{"formula": "gaseous SnCl3(NHtBu)", "xc": "PBE0-D3(BJ)", "minimum Sn-Cl distance from the central atom to a ligand [Å]": 2.307, "maximum Sn-Cl distance between the central atom and its ligands [Å]": 2.319, "r(Sn-N) between the central atom and the ligand [Å]": 1.991, "IAO atomic charge at the Sn center [e]": 1.34, "Bader charge of the central Sn atom [e]": 2.08}
{"formula": "ScF3(100) at its fivefold site", "case": "reaction Sc* + F* + HCOOH(g) → Sc(HCOO)* + HF(g) at a top Sc atom (originally bonded to 5 F), 1.62 nm² cell", "xc": "ωB97M-V//r²SCAN+rVV10", "remark": "not checked against measurements", "reaction energy of the ligand uptake step [eV]": -0.82}
{"formula": "clean Si(111)-2×2 with adatoms", "case": "band of the antisymmetric C-H stretch of CH3 bonded to Si (2 modes per cell) at the reacting site after the step SiH3CH3(g) → SiH2CH3* + H* (at an adatom and the nearest rest atom (bare Si and bare Si)), lateral cell size 1.5 nm²", "xc": "GGA-PBEsol", "remark": "the product may have lower forms", "intensity-weighted centroid of the harmonic frequencies [cm⁻¹]": 3034}
{"formula": "H-passivated Ge(110)", "case": "neutral As atom on Ge's site, 1.36 nm² slab cell", "xc": "r²SCAN+rVV10", "avg. As-host bond length (top atomic layer) [Å]": 2.52, "bond length averaged over all bonds from a second-atomic-layer As atom to the host lattice [Å]": 2.51, "mean As–host bond distance with As in the 3rd atomic layer [Å]": 2.52, "mean length of the As atom's bonds to the host (in the fourth atomic layer) [Å]": 2.51, "average bond length between an As atom in the sixth atomic layer and its host neighbors [Å]": 2.52, "mean length of the As atom's bonds to the host (in the top atomic layer, without that site's H) [Å]": 2.46}